Computed values

At the rev-vdW-DF2 level, the reaction NbCl2* + H* → NbCl* + HCl* on Si-terminated NbSi2(10-12) shows a d(Nb–Cl) at the transition state for the bond being cleaved of 3.30 angstrom, a d(Cl–H) at the transition state for the incipient bond of 1.43 angstrom, an abs(ν_imag) at the TS, rigid slab of 116 cm^-1, a Q_ads^TS (Bader, net) of 0.32 e and a ZPE correction to the forward barrier of -0.07 eV.